Simulation summary

| crystal | space group | functional | remark | net magnetization [Bohr magnetons per atom] |
|---|---|---|---|---|
| Cs3CaInSn3 | Pnma | r²SCAN | - | 0.0 |
| BiNi₃O₆ | P2₁2₁2₁, #19 | r2SCAN+U+rVV10 | the magnetic order is undecided | 0.0 |
| LiTa₃Ir₃AlSn₂ | Imm2, #44 | r²SCAN | - | 0.0 |
| Zn₃TeS₂ | P3₁, #144 | r2SCAN+rVV10 | - | 0.0 |